First-principles data

## alpha-Ga2O3 in R-3c, Zn_{Ga}, q = +1, S = 2/2, n_def = 1×10²⁰ cm⁻³, without phonon–carrier scattering, orientational average
HSE06 (partly with r²SCAN force constants) + T-matrix and Boltzmann transport results
remark: the same calculation in r2SCAN missed its lab check on dopants that give free carriers; the defect's scattering is probably a little low; leaves out scattering by the defect's spin or reorientation; the change in the bonds probably reaches beyond the atoms calculated
lattice thermal conductivity at 300 K (with only the defect's force-constant change): 12.5 W/(m K)